bare non-crystalline Al<sub>2</sub>O<sub>3</sub>, surface Al atom (bonded to 3 O, and to C of the adsorbate; 0.3 Å below the adsorbate-free surface's top heavy atom) beside intact adsorbed CO, adsorption density 0.90 nm⁻² by HSE06 ΔSCF on r²SCAN+rVV10 geometries (remark: one small patch, and a learned potential made the glass; its calibration, in a metal, may not carry over) -> Al 2p3/2 binding energy (referenced to the vacuum level of the adsorbate-free surface, calibrated to one measured line) 79.75 eV
a shorted capacitor of tetragonal (P4mm) BaTiO3 (001) on SrO-ended SrRuO3(001) and under SrO-ended SrMoO3(001), 17 cation planes thick, ending in TiO2, cubic perovskite SrRuO3 and cubic perovskite SrMoO3 strained to fit the film, abrupt single-domain model, polarized away from the top interface by r²SCAN+rVV10 (remark: the same calculation in HSE06 missed its lab check; sensitive to the k-mesh; sensitive to spin; a band edge is near the Fermi level in r2SCAN+rVV10, so carriers may spill into the film) -> Φ<sub>n</sub> (P pointing away from the interface) 0.36 eV, electron barrier height for polarization directed toward the interface 0.16 eV, E<sub>F</sub> − E<sub>V</sub> at the interface that the polarisation points away from 1.86 eV, p-type Schottky barrier with polarisation pointing towards the interface 2.06 eV